{"formula": "TaNbPt2Se6Te2", "sg": "P3m1", "case": "2 + 2 superlattice", "xc": "r²SCAN+D3(BJ)", "density of states within about 0.4 eV of the Fermi level [states/eV per atom]": 0.338}
{"formula": "Sr2Mg4CuAu", "sg": "C2/m", "case": "2 + 2 superlattice", "xc": "r²SCAN", "density of states within about 0.4 eV of the Fermi level [states/eV per atom]": 0.530}
{"formula": "Hf2IrPdSi2", "sg": "Pmc21", "case": "1 + 1 superlattice", "xc": "r²SCAN", "density of states within about 0.4 eV of the Fermi level [states/eV per atom]": 0.477}
{"formula": "GdScCu4", "sg": "Pmma", "case": "1 + 1 superlattice", "xc": "MS-PBEl", "density of states within about 0.4 eV of the Fermi level [states/eV per atom]": 0.640, "spin polarisation near the Fermi level [%]": 2.23, "largest spin moment on one atom [μB]": 6.946}